FeAl [Imma] by r²SCAN → mass per unit volume 5.40 g/cm³, E_coh 4.37 eV per atom, density of states at the Fermi level 0.409 per eV per atom [measured: FeAl (Pm-3m): density = 5.56 g/cm³]
orthorhombic NaCaCuSi [#31] by r²SCAN → mass per unit volume 2.67 g/cm³, formation energy ΔEcp relative to the most competing phases 179 meV atom⁻¹, E_coh 3.08 eV per atom
trigonal V3AuC2 [#164] by r²SCAN → mass per unit volume 9.16 g/cm³, formation energy ΔEcp relative to the most competing phases 26 meV atom⁻¹, E_coh 5.95 eV per atom, density of states at the Fermi level 0.52 per eV per atom
tetragonal Zr2N [#141] by GGA-PBEsol → mass per unit volume 6.80 g/cm³, formation energy ΔEcp relative to the most competing phases -30 meV atom⁻¹, density of states at the Fermi level 0.41 per eV per atom
tetragonal KAu4In2 [#139] by r²SCAN → mass per unit volume 11.63 g/cm³, E_coh 3.02 eV per atom, density of states at the Fermi level 0.294 per eV per atom
tetragonal Au3InSb2 [#139] by r²SCAN → mass per unit volume 11.32 g/cm³, formation energy ΔEcp relative to the most competing phases 30 meV atom⁻¹, E_coh 3.06 eV per atom, density of states at the Fermi level 0.38 per eV per atom
monoclinic Cd4O(PO4)2 [#14] by r²SCAN → mass per unit volume 5.44 g/cm³, formation energy ΔEcp relative to the most competing phases 29 meV atom⁻¹, E_coh 4.35 eV per atom
hexagonal ordered Rb0.5Li0.5ScO2 [#194] by r2SCAN+rVV10 → mass per unit volume 4.20 g/cm³, formation energy ΔEcp relative to the most competing phases 36 meV atom⁻¹, E_coh 5.90 eV per atom